Simulation summary

Q: What does PBE give for Pt3PdSi4 [P21/m]?
A: The D(E) averaged from about 0.4 eV below to about 0.4 eV above E_F is 0.244 states/eV per atom.

Task: estimate the PBE result for the (010) surface of palladium diselenide (PdSe2) [Pa-3] (film thickness 12.5 Å).
Answer: average nearest-neighbor distance 2.478 Å, distance between the top and bottom atomic planes of the slab 11.07 Å and shortest interatomic distance 2.406 Å

Task: estimate the PET-MAD-S 1.6+D3(BJ) (machine-learned potential) result for a neutral Se antisite on the Te site (site 3 of 3) in ordered MoSSe0.25Te0.75 [Pm] (vs. pure elements, 24 atoms/cell).
Answer: defect formation enthalpy ΔH_f -0.7 eV

Q: What does HSE06 give for a neutral Bi antisite on the Se site (next to 3 Bi) in a sheet of BiSbSe3 (supercell of 35 atoms at an in-plane biaxial strain of +1.5%) (remark: doubtful)?
A: The total magnetization of the cell is 1 Bohr magnetons.